First-principles data

According to r2SCAN, boundary diffusion of O in hcp Ru along the (20-21)[1-210] symmetric tilt boundary (remark: this method missed its lab check) has a segregation energy from its most stable site in bulk Ru (negative if bound) of -1.19 eV.